Simulation summary

CaLaCu4Ge4 (space group C2/m) by DFT-PBE → lattice constant a 11.10 Å, cell length b 4.204 Å, cell parameter along the c axis 8.383 Å, ρ 6.626 g cm⁻³, avg. NN distance rNN 2.611 Å, conventional-cell β 112.0 °
monoclinic AgAl5 (space group C2/m) by EAM (force field) → lowest q = 0 optical phonon frequency ν_opt (minus sign if imaginary) 78.30 1/cm
tetragonal O6SnSr2Zr (space group I4/m) by PBEsol0 → theoretical smallest valence-to-conduction band gap at the same k-point 6.237 eV
hexagonal NbSSe (space group P-6m2) by GFN1-xTB (tight binding) → cell volume per atom 17 Å^3/atom